First-principles data

When rhombohedral Be2Fe2GeSiO8 (space group R3, No. 146) is calculated with r2SCAN+U, the mean linear CTE at 300 K (r2SCAN+U, full QHA) is 1.8 ppm/K, the percentage of the positive CTE contribution offset by negative-Grüneisen modes at 300 K (r2SCAN+U) is 44 % and the thermoelastic relaxation strength at 300 K (r2SCAN+U) is 0.52 parts per thousand.